Computed values

- Y₂HoSmN₄ (space group P2/m, monoclinic): r2SCAN meta-GGA (remark: 4f levels left out) calculated smallest valence-to-conduction band separation at the same k-point 0.41 eV
- CsLiPaSe3 (space group Cmcm): r²SCAN+rVV10 calculated smallest valence-to-conduction band separation at the same k-point 0.88 eV, calculated Eg^SOC 0.73 eV
- SrDySi4N7 (space group P63mc): HSE06 hybrid DFT (remark: 4f levels left out) calculated smallest valence-to-conduction band separation at the same k-point 4.31 eV
- LaBrClF (space group R3m, rhombohedral): HSE06 hybrid DFT calculated smallest valence-to-conduction band separation at the same k-point 5.56 eV, calculated Eg^SOC 5.22 eV, calculated direct gap Eg,dir with spin-orbit coupling included 5.38 eV